Simulation summary

Formula & System & Method & Formation energy [eV] \\
\hline
NiAs-type CuSn & neutral interstitial hydrogen atom, 32-site supercell, μ_Cu at the Cu-rich limit & DFT-PBEsol & 0.70 \\
α-O$_{4}$Sr$_{2}$V & neutral missing vanadium atom, 35-atom supercell, referenced to the pure elements & DFT-PBEsol & 5.06 \\